Zr2PdAu in P4/mmm, cadmium-for-gold substitution (Cd_Au), 1 in 8 / optB88-vdW / electronic density of states near the Fermi level (within about 0.4 eV): 0.993 states/eV per atom
Nb4O5 in P42/nmc, hafnium-for-niobium substitution (Hf_Nb), 1 in 16 / r²SCAN+SOC / electronic density of states near the Fermi level (within about 0.4 eV): 0.283 states/eV per atom
ScPd4As2 in P42/mnm, (001) surface, 4.0 Å film / DFT (LDA) / electronic density of states near the Fermi level (within about 0.2 eV): 0.903 states/eV per atom
Pt2NiZn in I4/mmm, (100) face, 9.7 Å film / DFT-PBEsol / work function: 5.18 eV
ScCo6Ge6 in P6/mmm, (10-11) face, 11.3 Å film / r²SCAN+rVV10 / work function: 4.97 eV
La2RhPdGe4 in Amm2, (110) face, 4.6 Å film / MACE-MPA-0 (machine-learned potential) / E_surf: 0.99 J m-2
Co8Mn3AlGa4 in Pm-3m / DFT (r2SCAN) / cell volume per atom: 11.5 Å³ per atom
HfS2 in R-3m, 2D sheet, 4 layers / MGGAC / electron effective mass m*: 0.47 m₀
Y2ZrZn3 in P-3m1, (10-10) face, 16.8 Å film / DFT (r2SCAN) / electronic density of states near the Fermi level (within about 0.2 eV): 0.920 states/eV per atom
K2NaNbO4 in I-4, (100) face, 5.7 Å film / HSE12s / ionisation energy: 5.93 eV
Ba2As in Fm-3m / MACE-MPA-0 (machine-learned potential) / formation energy from the elements: -0.86 eV per atom
Na2Pb2S3 in C2/m / BLYP / theoretical minimum direct band gap: 1.533 eV